orthorhombic Fe6ZrSi6 (Cmmm), ε_[1-100] = +1.5%, uniaxial; PBE (remark: doubtful); longest distance from Fe to its first shell of neighbours: 2.583 Å; mean transverse strain: -0.362 %
orthorhombic NiCo2Fe3 (Cmmm); PBEsol; longest distance from Fe to its first shell of neighbours: 3.035 Å
orthorhombic FeSc3Y3Sb2 (Amm2); r2SCAN; longest distance from Fe to its first shell of neighbours: 2.903 Å
MnFeNi (Cm), +1.5% uniaxial strain along [010]; PBE; longest distance from Fe to its first shell of neighbours: 2.539 Å; mean transverse strain: -0.284 %